First-principles data

Si(111) with one H on each top Si atom, etch step (*Si)SiF3 + HCl(g) → *SiH + SiClF3(g) (HCl breaking the last Si-Si back bond; once the site has reacted with 2 HF), surface unit cell of 1.15 nm²; transition-state theory on HSE06-D3(BJ)//r2SCAN+rVV10 (remark: r2SCAN+rVV10 missed its lab check on barriers; a higher saddle may lie on the way; other bonds change too); log10 of the rate of crossing the barrier in s⁻¹ (from the gas at 1 Torr, per free site, 25 °C): -25.0; log10 of the rate of crossing the barrier in s⁻¹ (from the gas at 1 Torr, per free site, 250 °C): -12.8; log10 of the rate of crossing the barrier in s⁻¹ (from the gas at 1 Torr, per free site, 600 °C): -6.3; log10 of the rate constant of crossing the barrier in s⁻¹ (from the adsorbed state, 25 °C): -19.2; log10 of the rate constant of crossing the barrier in s⁻¹ (from the adsorbed state, 250 °C): -5.8
H-terminated Si0.5Ge0.5(100)-(2×1) (one H per dimer atom), F atom (in F2N; bonded to N; one of 2 alike) of reacted NF3 (split into F2N (on Ge) and F (on Si)), surface concentration Γ = 0.82 nm⁻²; r2SCAN ΔSCF on r2SCAN+rVV10 geometries (remark: one random arrangement of the alloy; other products may be lower; less sure, as electrons probably drifted into a level that the hole pulls down); core-level F 1s binding energy (from the vacuum level of the adsorbate-free surface, calibrated to one measured line): 690.40 eV
out-diffusion of carbon at the (10-10) face of ruthenium, C areal density 1.4 nm⁻², from the energetically preferred site 2.15–4.3 Å below the surface to that in the top 2.15 Å; r2SCAN+rVV10 on rescaled rev-vdW-DF2 geometries; overall barrier (without zero-point energy): 1.62 eV
Ge-substituted ZrO2 with the tetragonal P42/nmc structure and an Ge cation fraction of 6.25%, in-plane cell vectors of the polar phase's (111) plane scaled by +1% biaxial strain, own orientation of lowest energy, one special quasi-random Zr30Ge2O64 cell; r2SCAN+rVV10 (remark: not checked against measurements); shortest edge of the pseudocubic cell: 5.078 Å; middle edge of the pseudocubic cell: 5.094 Å; longest edge of the pseudocubic cell: 5.235 Å
C6H6 adsorbed on Mo(110); rev-vdW-DF2 (remark: this method missed its lab check on binding energies); harmonic free energy of adsorption at 10 Pa (200 °C): -1.34 eV; harmonic free energy of adsorption at 10 Pa (300 °C): -1.09 eV; harmonic free energy of adsorption at 10 Pa (400 °C): -0.83 eV
corundum (aluminum(III) oxide), Fe_Al defect, spin-5/2 center with charge 0 and roughly C3 symmetry; PBEsol on HSE06 geometries; net spin on all the Al atoms: 0.05 electrons; net spin on all the Fe atoms: 4.04 electrons; net spin on all the O atoms: 0.91 electrons
free-standing monolayer 2H-MoTe2; G0W0 from r2SCAN; computed band gap: 1.67 eV
ligand exchange reaction [TiO(H2O)5]²⁺ + C2H5NO2 → [TiO(C2H5NO2)(H2O)4]²⁺ + H2O in water, ligand, in any protonation state: glycinate; ωB97M-V/SMD//B3LYP-D4 with 12 explicit outer waters (remark: not checked against measurements, and ωB97M-V/SMD's mean absolute error on binding constants is 1.8 log units); log10 of the equilibrium constant at 25 °C: 2.5; standard Gibbs energy of reaction at 25 °C: -14.1 kJ/mol
chlorinated m-HfO2(-111), Cl areal density 9.2 × 10¹⁴ cm⁻², reaction Hf* + 4 Cl* + CO(g) → Hf vacancy + HfCl4(CO)(g) at a top Hf atom (originally bonded to 4 O and 3 Cl), surface unit cell of 1.31 nm²; RPBE//r2SCAN+rVV10 (remark: not checked against measurements; includes the strain of a crowded layer; may include a rearrangement of the surface); overall reaction energy per atom removed: -2.49 eV
rhombohedral yttrium oxide fluoride, In_Y defect; DFT-r2SCAN; distance from the In atom to its nearest neighbour, O (charge 0): 2.13 Å; displacement of the In atom from the lattice site (charge 0): 0.07 Å; distance from the In atom to its nearest neighbour, O (charge -2): 2.47 Å; displacement of the In atom from the lattice site (charge -2): 0.02 Å
α-PbO2-type TiO2 with 1 Hf substituted for Ti per 16 formula units, unstressed C2 phase; r2SCAN+rVV10 (remark: not checked against measurements; the α-PbO2-type cell's phonons weren't tested); shortest lattice constant: 4.561 Å; middle lattice constant: 4.904 Å; longest lattice constant: 5.512 Å; volume per formula unit: 30.82 Å³; largest displacement from an ideal site: 0.15 Å
CF3C(O)O* on Ir(111); rev-vdW-DF2 (remark: this method missed its lab check); formation energy (against H2O(g), CH4(g), HF(g) and H2(g)): 3.76 eV
H interstitial in amorphous In-Ga-Zn-O (In:Ga:Zn = 1:4:1), averaged over samples; DFT-HSE06 (remark: a learned potential made the glass; not checked against measurements; the RPA puts such levels lower in energy; some of its traps are shallow in r2SCAN, and may ionise in a larger cell); transition level below conduction band (+1/-1, between each charge's most stable site): -0.28 eV
amorphous InGaZnO4 with 6.9 OH groups/nm², N atom (bonded to 2 H and N, and to Ga of the surface; donating 2 H bonds to O) of intact adsorbed N2H4, surface concentration Γ = 0.86 nm⁻²; PBEsol ΔSCF on r2SCAN+rVV10 geometries (remark: its lab check passed, but had no case like this; one small patch, and a learned potential made the glass; the surface is metastable, as it has a lower form); core-level N 1s binding energy (from the vacuum level of the adsorbate-free surface, calibrated to one measured line): 405.05 eV
gas-phase reaction TiCp2(OtBu)2 → TiCp2(OtBu) + OtBu; ωB97M-V//PBE0-D3(BJ) (remark: not checked against measurements); bond dissociation enthalpy at 298 K: 250.2 kJ/mol; Gibbs energy of reaction at 298 K and 1 bar: 188 kJ/mol; Gibbs energy of reaction at 500 K and 1 bar: 145 kJ/mol; Gibbs energy of reaction at 700 K and 1 bar: 103 kJ/mol
V2N (P-31m), dissolved Ru, rich limits set by the pure elements or spontaneous vacancies, ignoring other compounds; DFT-r2SCAN (remark: not checked against measurements); equilibrium activation energy of diffusion as an interstitial, from its most stable site (V-rich): 4.75 eV; equilibrium activation energy of diffusion as an interstitial, from its most stable site (N-rich): 6.39 eV
SiMe3(OEt) adsorbed on α-cristobalite SiO2(101) with 2.4 OSiMe3 and 2.4 OH per nm², coverage 0.61 per nm², intact; HSE06-D3//r2SCAN+rVV10 (remark: not checked against measurements; distant slab atoms move, so it may depend on the cell's size; one of several forms of this termination); adsorption energy (negative if bound): -0.61 eV
CH3NH2 adsorbed on Co(0001); RPBE//rev-vdW-DF2 (remark: the same calculation in rev-vdW-DF2 missed its lab check); adsorption energy (negative if bound): -0.39 eV; formation energy (against CH4(g), NH3(g) and H2(g)): 0.77 eV
AlH2Cl adsorbed on θ-CuAl2(001) with Al termination; rev-vdW-DF2; zero-point energy change on adsorption: 0.06 eV; net Bader charge on the adsorbate: -0.55 e; work function change on adsorption (one adsorbate per 1.46 nm²): 0.40 eV; highest harmonic wavenumber of the adsorbate: 1328 cm-1
cyclo[CH2CH2CH2CH2CH]* → cyclo[CH2CH2CH2CHCH]* + H* on Si-terminated tetragonal MoSi2(112); harmonic transition-state theory on RPBE//rev-vdW-DF2 (remark: the barrier may be too low, as DFT didn't follow the whole path); log10 of the forward rate constant in s⁻¹ (200 °C): -4.8; log10 of the forward rate constant in s⁻¹ (300 °C): -1.7; log10 of the forward rate constant in s⁻¹ (400 °C): 0.5; log10 of the backward rate constant in s⁻¹ (300 °C, per site at unit coverages): 1.3
first transition state in the aqueous cleavage of the Si-O bond of Si(NH2)3-OSiH3 (a cluster model of silicon oxynitride) by OH⁻, 3 further explicit waters, etchant at 1 mol/L, associative path; at this point: Si-O forms and H transfer; ωB97M-V/SMD//B3LYP-D4; Si-O Wiberg bond order (bond to the leaving group): 0.63; intrinsic atomic orbital charge on the central Si: 1.76 e; intrinsic atomic orbital charge on the leaving O: -1.03 e; Si-O Wiberg bond order (forming bond): 0.20
Mg_6 cluster on monolayer WSe2, lowest total energy among the structures sampled, no cluster-surface reaction; HSE06+D3(BJ)//r2SCAN+rVV10 (remark: the same calculation in r2SCAN+rVV10 missed its lab check; rests on an intact structure that is metastable against reacting with the surface; the program warned about an electronic state); binding energy per atom against isolated adatoms (positive if bound): 0.47 eV
Si_Al substitution at the CSL Σ9 (221)[1-10] symmetric tilt boundary in NiAl (CsCl structure), one Al atom replaced by solute per 0.74 nm² of GB, 0.2 Å from the boundary plane; DFT-r2SCAN (remark: not checked against measurements); segregation energy from a substitutional site in bulk NiAl (negative if bound): -0.42 eV
Si at the Ru/TiN coincidence phase boundary, (0001) plane of Ru against the N-terminated (111) plane of TiN, 1 solute per 1.01 nm², 16:13 surface unit cell match, twist angle 13.9°, TiN strain 0.3% and 0.3%; RPBE (remark: the same calculation in r2SCAN missed its lab check; an idealized interface, with no sites tried inside the TiN); Rice-Wang change in the work of separation per solute atom (negative if embrittling) (solute on the Ru fracture surface): -0.49 eV